First-principles data

* 4H-SiC(000-1), with one H on each top C atom, after replacing 1.0 H per nm² by Br, 0.98 nm² cell: r2SCAN+rVV10 (remark: on the hexagonally stacked one of this polytype's two terraces; this method missed its lab check on level shifts) shift of the vacuum level from the unmodified surface (against the potential deep in the slab) 0.47 eV
* Si(111) surface, reconstructed (2×2) with adatoms and rest atoms and initially bare, after adsorbing 5.9 HF per square nanometre, 1.53 nm^2 surface supercell: r2SCAN+rVV10 (remark: a rebuilt layer, which a real surface needn't reach; this method missed its lab check on level shifts) shift of the vacuum level from the unmodified surface (against the potential deep in the slab) 0.59 eV